Simulation summary

Experiment gives Fe (bcc, Im-3m) a mean surface energy of 2.1 J/m². We ran MACE-MPA-0 (machine-learned potential) on the (110) surface plane of bcc Fe (4.0 Å film) and found that its specific surface energy is 2.26 J m⁻². Experimentally, Fe2O3 (haematite, R-3c) has a mean surface energy of 1.357 J/m² (surface free energy in vacuo). We ran DFT (PBEsol) on the (0001) surface plane of rhombohedral Fe2O3 in R-3c (6.6 Å film) (remark: doubtful) and found that its specific surface energy is 1.44 J m⁻². When the (100) surface plane of monoclinic Au9HgSn2 in C2 (13.1 Å film) is calculated with PET-OMat-S (machine-learned potential), the specific surface energy is 0.39 J m⁻². We ran PET-MAD-S 1.6 (machine-learned potential) on the (001) surface of MgCuAs in P4/nmm (12.5 Å film) and found that its specific surface energy is 0.72 J m⁻². We ran DFT (r2SCAN) on the (001) surface plane of orthorhombic MoCo2B4 in Immm (12.3 Å film) and found that its specific surface energy is 2.54 J m⁻². When the (11-20) surface of FeCoNi in P3m1 (6.0 Å film) is calculated with PET-OMat-S (machine-learned potential), the specific surface energy is 2.21 J m⁻². When the (010) surface plane of monoclinic HfZr2MoC4 in Cm (4.9 Å film) is calculated with DFT (PBE), the specific surface energy is 3.02 J m⁻². When the (010) surface plane of orthorhombic TiMo in Cmmm (6.9 Å film) is calculated with DFT (PBEsol), the specific surface energy is 2.42 J m⁻².